Formula & Space group & Case & Theory & Average DOS within approximately ±0.4 eV of the Fermi level [states/eV per atom] & Largest atomic spin magnetic moment [μB] & Spin polarization around the Fermi energy [%] \\
\hline
Fe$_{4}$ZrCaSi$_{4}$ & P4/mmm & neutral Zr$_{Fe}$, 40-atom host supercell & GGA-PBEsol & 0.934 & 0.023 & -0.52 \\